Simulation summary

Calculations on the WS2(0001)/SiC(111)B [F-43m] interface with r2SCAN+rVV10 yield a work of separation of 0.63 J m-2, a shortest interatomic distance across the interface of 2.30 Å and an interfacial dipole of -0.43 eV.

Calculations on RuAl(110) bonded to Zr-ended SrZrO3(010) (orthorhombic perovskite type) with r2SCAN+rVV10 (remark: this method failed a lab check: a work of adhesion's change between two substrates) yield a work of separation of 1.44 J m-2, a work of adhesion W_ad (at most 2γ_metal) of 1.44 J m-2 and a contact angle θ of 118 degrees.